Crystal & Symmetry & System & Theory & Remark & Result \\
\hline
SiH$_{2}$F$_{2}$* ⟶ SiH$_{2}$F* + F* dissociation on the mixed Ru/Si-terminated (110) facet of RuSi (CsCl type) & - & - & harmonic transition-state theory on RPBE//rev-vdW-DF2 & it probably has a faster way to split & lg(k$_{fwd}$/s⁻¹) at 200 °C -0.5; lg(k$_{fwd}$/s⁻¹) at 300 °C 1.8; lg(k$_{fwd}$/s⁻¹) at 400 °C 3.5; common logarithm of the rate constant of the back reaction in s⁻¹ per site, at 300 °C and unit coverages 7.4; log10 of the reactive sticking coefficient at 300 °C -6.9 \\
extra lanthanum atom in amorphous SiOₓ where x = 1.5 & - & in the +1 charge state, mean over the most stable site of each cell & DFT (r2SCAN) & this method missed its lab check; the glass is a bond-switching model & separation of the lanthanum atom from its closest neighbor 2.10 Å \\
tetragonal ScCu$_{2}$ & I4/mmm & geometry optimized at the r²SCAN level & LAK & - & ⟨v$_{F}$⟩ 6.39 ×10⁵ m/s \\
4H-carborundum & - & Al$_{\mathrm{C}}$, polytype 4H, C h-site, defect charge +1, spin 2S = 2, no carrier-phonon scattering, N$_{def}$ = 1×10²⁰ cm⁻³ & r2SCAN + T-matrix and Boltzmann transport & this method missed its lab check on dopants that give free carriers; the defect's scattering is probably a little low; leaves out scattering by the defect's spin or reorientation & average inverse relaxation time for phonon-defect scattering at 2 THz (force-constant change ΔK only) 0.86 ns⁻¹; average inverse relaxation time for phonon-defect scattering at 3 THz (force-constant change ΔK only) 5.1 ns⁻¹; average inverse relaxation time for phonon-defect scattering at 4 THz (force-constant change ΔK only) 22 ns⁻¹; average inverse relaxation time for phonon-defect scattering at 6 THz (force-constant change ΔK only) 350 ns⁻¹; average inverse relaxation time for phonon-defect scattering at 8 THz (force-constant change ΔK only) 230 ns⁻¹; average inverse relaxation time for phonon-defect scattering at 12 THz (force-constant change ΔK only) 130 ns⁻¹ \\
2×1-reconstructed (100) face of silicon with each row consisting of identically oriented NH$_{2}$–Si–Si–H dimers & - & band of the rock of CH3 bonded to Si (the 3rd highest in wavenumber of 3 such; 2 modes per cell) at the reacting site after the step N-H* + SiMe3(NMe2) → N-SiMe3* + HNMe2, 1.2 nm² per periodic cell & r2SCAN+rVV10 & the product may have lower forms & intensity-weighted band centre (harmonic) 667 1/cm; harmonic frequency of the deuterated isotopologue (D replacing H) 533 1/cm \\
cubic calcium difluoride & Fm$\bar{3}$m & Li$_{\mathrm{i}}$, most stable configuration on the diffusion path & DFT-PBEsol & not checked against measurements & relaxation volume at charge +1, Fermi level at the top of the valence band 4.4 Å³; Ω$_{rel}$ for q = +1 with E$_{F}$ at the conduction-band minimum 15.2 Å³ \\
low quartz (silicon(IV) oxide) & - & nearest-neighbor H$_{\mathrm{i}}$–F$_{\mathrm{i}}$ pair, M$_{tot}$ = 1 μ_B at q = +1, M$_{tot}$ = 0 μ_B at q = 0, metastable state at q = 0 & HISS & this method missed its lab check & (+1/0) defect level above the top of the valence band 1.09 eV; (+1/0) defect level below the bottom of the conduction band 7.89 eV \\
a-In-Zn-O (cation ratio In:Zn = 1:1) & - & O atom (of a hydroxyl; neighbours Zn at 2.06 Å (which has 4 O), In at 2.30 Å (6 O), In at 2.37 Å (6 O); H at 0.970 Å; 0.97 Å from the defect) at interstitial H (charge -1; as a hydroxyl; nearest metals Zn at 2.7 Å, In at 2.7 Å, In at 2.8 Å, Zn at 2.8 Å and In at 3.0 Å) & HSE06 ΔSCF on r2SCAN geometries & a learned potential made the glass; it may ionize in a larger cell; metals trap two of the electrons, and in HSE06 such forms are almost never as stable as charge +1; includes a lasting rearrangement of the glass; without the cell's charged background, about 0.2 eV higher per unit of positive charge & XPS chemical shift ΔE$_{b}$ of the O 1s level relative to its mean in the defect-free film 1.50 eV \\
oxygen interstitial (O_i) in amorphous In-Ga oxide with In:Ga = 1:5 & - & site where the 0 charge state forms a peroxide anion, each O coordinated to two Ga, at 1.93 and 2.01 Å for one O and 1.94 and 2.18 Å for the other & hybrid DFT (HSE06) & a learned potential made the glass; not checked against measurements, and a related check on crystals missed; the RPA puts such levels lower in energy; one site in one model & (0/−2) defect level below the bottom of the conduction band 1.41 eV \\
monoclinic indium gallium zinc oxide & P2/m & nearest-neighbor Zn$_{\mathrm{Ga}}$–Zn$_{\mathrm{Ga}}$ pair, Ga and Zn ordered in rows, charge 0, spin 1, about C2h symmetry, nucleus: Zn with 4 O at 1.93 to 2.01 Å, part of the defect, 2.01 Å from the atom with the most spin, mean of 2 alike & r2SCAN on HSE06 geometries & - & site spin magnetisation (Voronoi-cell integration) 0.043 electrons \\
the aqueous conversion of [La(C3H2O4)(H2O)8]⁺ (capped square antiprismatic, singlet, ligand bound by 1 carboxyl O) to [La(C3H2O4)(H2O)7]⁺ (square antiprismatic, singlet, ligand bound by 1 carboxyl O) & - & balanced by liquid water; ligand, in any protonation state: malonate & r2SCAN-D4/SMD//B3LYP-D4 with no outer waters & not checked against measurements & standard Gibbs energy change (ΔG°, 25 °C) -2.7 kJ mol⁻¹ \\
beta-trisilicon tetranitride & - & Pd$_{\mathrm{Si}}$, μ$_{tot}$(q = -1) = 3 μB, μ$_{tot}$(q = -2) = 2 μB & DFT (r2SCAN) & the spin is unsure & offset ΔQ of the potential energy curve minima for charge states -1 and -2 2.36 amu^½ Å; max. atomic displacement, -1/-2 0.19 Å \\
wz-GaN:Mg,Mo with 6.25% Mg and 2.08% Mo as percentages of all cation sites & - & zero external stress, random alloy modelled by one Ga$_{44}$Mg$_{3}$MoN$_{48}$ SQS & DFT-PBEsol & not checked against measurements & thickness coupling coefficient kt² 1.8 % \\
rutile TiO$_{2}$ supercell (16 formula units) containing 1 oxygen vacancy and 2 Al substituting for Ti & - & lowest arrangement found, (100) film at -1% biaxial strain, space group Cm, the ideal rutile cell's axes & PBEsol on r2SCAN+rVV10 geometries & not checked against measurements; the rutile cell can't hold a distortion that may lower it & average a-axis dynamical effective charge of aluminum 3.94 e; ⟨Z*$_{bb}$⟩ of Al 3.87 e; avg. Al Born effective charge (BEC, cc component) 3.46 e; average a-axis dynamical effective charge of titanium 5.55 e; ⟨Z*$_{bb}$⟩ of Ti 5.39 e; avg. Ti Born effective charge (BEC, cc component) 7.12 e \\
t-Hf$_{0.5}$Zr$_{0.5}$O$_{2}$ (112) slab in vacuum (P42/nmc, 8 cation layers) & - & indexing cell 3.6 × 3.6 × 5.2 Å, alternate-plane Hf/Zr order, adsorbate per face: 1 O as peroxide per 37 Å² & r2SCAN+rVV10 & not checked against measurements & ⟨q$_{Bader}$⟩ of cations in cation layer 1 (surface layer = 1, average of both faces) 2.61 e; ⟨q$_{Bader}$⟩ of cations in cation layer 2 (surface layer = 1, average of both faces) 2.65 e; ⟨q$_{Bader}$⟩ of cations in cation layer 3 (surface layer = 1, average of both faces) 2.69 e; ⟨q$_{Bader}$⟩ of cations in cation layer 4 (surface layer = 1, average of both faces) 2.67 e \\
dissociation of adsorbed CH$_{3}$CO into adsorbed CH$_{2}$CO and H on Ni(111) & - & - & RPBE//rev-vdW-DF2 & not checked against measurements & reaction energy with each species adsorbed separately 0.43 eV \\
cleavage of the TiCl$_{2}$Br–Br bond in gas-phase TiCl$_{2}$Br$_{2}$ & - & - & B2GP-PLYP-D3(BJ)//ωB97X-D3(BJ) & not checked against measurements & bond cleavage energy at 0 K 3.46 eV \\
the gas-phase protolysis ScCl3 + N2H4 → Sc(NH2NH)Cl2 + HCl & - & - & CCSD(T)//ωB97X-D3(BJ) & the same calculation in ωB97M-V missed its lab check on activation energies; the saddle lies below the separated products; its basis overbinds saddles with such heavy atoms, so the barrier is probably too low & activation enthalpy at 298 K relative to the separated reactants on the singlet surface -27.0 kJ mol⁻¹ \\
gas-phase dissociative ionization e⁻ + AuMe(N2) → Au(N2) + CH3⁺ + 2 e⁻ & - & - & ωB97M-V//ωB97X-D3(BJ) & not checked against measurements; a ligand is only loosely held, with no true bond & thermochemical threshold at 0 K 12.82 eV \\
ZnF2 adsorbed on Ru(0001) & - & - & detailed balance with unit sticking on RPBE//rev-vdW-DF2 & the same calculation in rev-vdW-DF2 missed its lab check on binding energies & log10 of the desorption rate constant in s⁻¹ at 200 °C 6.1; log10 of the desorption rate constant in s⁻¹ at 300 °C 7.7; log10 of the desorption rate constant in s⁻¹ at 400 °C 8.8 \\
aqueous cleavage of the Si-Si bond of Si(NH2)3-SiH3 (a cluster model of silicon-rich nitride) by HF & - & 3 added explicit waters, c(etchant) = 1 mol/L, along the associative path & PBE0-D3(BJ)/SMD//B3LYP-D4 & this method missed its lab check; the change with temperature is unreliable; probably overstates the barrier, as another protonated group would leave first & base-10 logarithm of the per-bond Eyring rate in s⁻¹ at 80 °C and an etchant concentration of 1 mol L⁻¹ 3.0 \\
isolated Cu adatom on W(110) with 25% Ru in the top layer & - & - & DFT-PBEsol & not checked against measurements; the added element's arrangement is assumed & surface migration energy by the hopping mechanism, easiest direction 0.372 eV \\
CrB-type HfAl & Cmcm & - & r2SCAN + Boltzmann transport & this method missed its lab check & electrical resistivity due to phonon scattering at 295 K, current along a 14.7 μΩ-cm; phonon-limited electrical resistivity along b at 295 K 40.9 μΩ-cm; electron-phonon resistivity at 295 K along [001] 34.9 μΩ-cm; phonon-limited electrical resistivity at 295 K, averaged over directions 24.8 μΩ-cm \\
SiF$_{4}$ adsorbed on the Co/Si termination of CoSi(100) & - & - & RPBE//rev-vdW-DF2 & the same calculation in rev-vdW-DF2 missed its lab check & E$_{ads}$ (negative if bound) 0.11 eV; formation energy w.r.t. HF(g) + SiH$_{4}$(g) + H$_{2}$(g) -4.52 eV \\